Al3IrMo [Pnma, orthorhombic] by DFT-r2SCAN -> density 8.48 g/cm³, energy above competing phases 56 meV/atom, cohesive energy 5.31 eV/atom, states at Fermi level 0.35 per eV per atom
AsGa2Sb [Pna21, orthorhombic] by G0W0 with spin-orbit coupling -> calculated band gap 1.0 eV; vs experiment: GaAs0.5Sb0.5 (alloy, F-43m): band gap = 0.81 eV
Mn2Pt [Immm] by DFT-r2SCAN -> shear modulus 75 GPa, Young's modulus 191 GPa
C3Fe2V2 [C2/m, monoclinic] by DFT-r2SCAN -> shear modulus 103 GPa, Young's modulus 265 GPa